Q: What does r2SCAN+rVV10 give for the band of the torsion of CH3 bonded to N (mixed with the skeletal bend at Hf bonded to three N and O; skeletal bend at N bonded to two C and Hf; one mode per cell) at the reacting site after the step Al-O-H* + Hf(NMe2)4 → Al-O-Hf(NMe2)3* + HNMe2 (earlier: AlMe3 monomer binds at O-H and loses Me as CH4, then H2O replaces the grafted group's Me with OH, releasing CH4 (twice)) on α-cristobalite SiO2(101) with a single-silanol density of 4.9 nm⁻² (cell area 1.6 nm²) (remark: such values missed their lab check in r2SCAN+rVV10; the product may have lower forms; less sure, as it couples to atoms that were held)?
A: The harm. freq. is 305 cm^-1 and the harmonic vibrational frequency upon H-to-D isotopic substitution is 266 cm^-1.